Calculated properties

Q: What does DFT-LDA give for a neutral H interstitial in Sc3Ru3Ge2Si (P-62m) (27-atom cell)?
A: The electronic density of states near the Fermi level (within about 0.4 eV) is 0.355 states/eV per atom.

Q: What does r²SCAN give for trigonal AcLiSbH (#156)?
A: The a-axis lattice constant is 4.598 angstrom and the unit-cell edge length c is 4.643 angstrom.

Task: estimate the r²SCAN result for a Cu_{Mn} center in a sheet of MnCa2I6 (1/4 substitution).
Answer: vacuum work function 6.2 eV

Task: estimate the r2SCAN+D3(BJ) result for Bi3S4 (C2/m) (remark: doubtful: the k-mesh, or the interpolation on it, may be too coarse).
Answer: a-axis lattice constant 7.532 angstrom, unit-cell parameter b 3.972 angstrom and unit-cell edge length c 12.32 angstrom

Q: What does rVV10 give for an In_{Ti} center (site 1 of 2) in monoclinic SnTi2NbS8 (#5) (1/8 substitution)?
A: The electronic density of states near the Fermi level (within about 0.4 eV) is 0.250 states/eV per atom.

Q: What does r2SCAN+rVV10 give for a Re-for-Se substitution (site 2 of 2) in γ-gallium selenide (1 in every 14 substituted)?
A: The a-axis lattice constant is 3.757 angstrom, the unit-cell edge length c is 22.83 angstrom, the average bond length at the dopant site (3 nearest neighbors) is 2.568 angstrom and the relative variation of the volume per atom is -5.189 %.

Q: What does GGA-PBEsol give for an Au_{Ge} center in orthorhombic Ag2GeSiTe4 (#42) (1/4 substitution)?
A: The electronic density of states near the Fermi level (within about 0.4 eV) is 0.260 states/eV per atom.

Q: What does r²SCAN give for Zr2Te (C2/m)?
A: The a-axis lattice constant is 15.45 angstrom, the unit-cell parameter b is 3.847 angstrom and the unit-cell edge length c is 10.18 angstrom.

Q: What does r²SCAN give for a V_{Co} (q = 0) center in tetragonal Al3PdCo2 (#123) (supercell of 24 atoms)?
A: The electronic density of states near the Fermi level (within about 0.4 eV) is 0.415 states/eV per atom.

Q: What does r2SCAN+D3(BJ)-ATM give for an As_{N} center (site 2 of 2) in orthorhombic CaSiN2 (#33) (1/16 substitution)?
A: The calculated largest energy gap near the Fermi level is 3.142 eV and the calculated gap between the highest occupied and lowest unoccupied levels is 3.142 eV.
Experimentally, undoped CaSiN2 (orthorhombic, Pbca) has an optical gap of 4.16 eV (powder, diffuse reflection spectrum).

Task: estimate the PET-OMAD-S (machine-learned potential) result for rhombohedral Ga7N3As4 (#146).
Answer: elastic stiffness constant C44 48.22 GPa, Poisson's ratio from the Hill-averaged bulk and shear moduli 0.262, empirically estimated Vickers hardness 8.404 GPa, longitudinal wave speed cL in a polycrystal 5.443 km/s, polycrystalline transverse sound velocity 3.092 km/s and Debye temperature from elastic constants 398.7 K

Task: estimate the MACE-MPA-0 (machine-learned potential) result for a V_{Ge} (q = 0) center (site 2 of 9) in rhombohedral SnGe9Si6 (#160) (48-atom host supercell, chemical potentials taken from the elemental phases).
Answer: formation enthalpy 2.2 eV

Q: What does GGA-PBEsol give for the (10-11) surface of 4H-Ag (P63/mmc) (4.2 Å film)?
A: The electronic density of states near the Fermi level (within about 0.2 eV) is 0.294 states/eV per atom.

Q: What does SOGGA give for In6Al3GaP10 (Pm)?
A: The calculated band-gap energy is 1.1 eV.

Q: What does HISS give for monoclinic Al6Ti (#12)?
A: The electronic density of states near the Fermi level (within about 0.4 eV) is 0.441 states/eV per atom.

Task: estimate the EV93 result for rhombohedral Ga2Fe3(10-11) surface (#166) (16.7 Å thin film).
Answer: vacuum work function 3.9 eV